Crystal, Space group, Method, Shear modulus G [GPa], Young's modulus [GPa]
Fe2In2O7, Fd-3m, r2SCAN meta-GGA, 105, 273
ZrCuSb2, Pmmn, r2SCAN meta-GGA, 43, 113
Ca2Al2Ge2Te, P63mc, r2SCAN meta-GGA, 36, 89
MnZr3Se7, P-3, r2SCAN+rVV10, 28, 69
Er6Cu6BeSi5, P31m, r2SCAN meta-GGA, 64, 159
Zr4AgSe2, I4/mmm, r2SCAN meta-GGA, 37, 91
ErIr2Al3, P6/mmm, r2SCAN meta-GGA, 57, 152
Pt2PdSn, P4/mmm, r2SCAN meta-GGA, 72, 192
lead(II) oxide (PbO), P4/nmm, r2SCAN meta-GGA, 12, 30
BaAuC6, Immm, r2SCAN+rVV10, 60, 145
NiPd2Te3Se3, P31m, r2SCAN+rVV10, 27, 73
Tl2Sc7N6, P63/mmc, r2SCAN+rVV10, 97, 241
LaAcCoAlO6, F-43m, r2SCAN meta-GGA, 134, 332
Pb2Ti3O8, C2/m, r2SCAN meta-GGA, 38, 97
Ti3C2Sb2, R-3m, r2SCAN meta-GGA, 43, 106
Ta2Ag2Al2C, R-3m, r2SCAN meta-GGA, 58, 152
VSbO5, Cc, r2SCAN+U, 85, 214
GdLuScH3O3, Imm2, r2SCAN meta-GGA, 80, 202
Ba2Ca13Pt6In3, C2/m, r2SCAN meta-GGA, 19, 48
Ni3Zn2Si, P4/mmm, r2SCAN meta-GGA, 55, 149
Sc3V2Si3, P63/mcm, r2SCAN meta-GGA, 89, 206
SrSn, Cmcm, r2SCAN meta-GGA, 24, 58
CsSc8Si2Te8, P2/m, r2SCAN+rVV10, 22, 55
Ca2AgGaTe4, P21/m, r2SCAN+rVV10, 17, 44
Ca2RuCl6, C2/m, r2SCAN meta-GGA, 8, 20
monoclinic cobalt diantimonide, P21/c, r2SCAN meta-GGA, 72, 177
KVO2, R-3m, r2SCAN meta-GGA, 71, 177
Sr4Ti3Nb2O15, R-3m, r2SCAN meta-GGA, 116, 291
Fe3Pd4, C2/m, r2SCAN meta-GGA, 50, 137
Na2La2Mn2AlO10, I4/mmm, r2SCAN meta-GGA, 72, 184
Hf2MnCo3, R-3m, r2SCAN meta-GGA, 78, 202
HfNb2C3, P-3m1, r2SCAN meta-GGA, 212, 511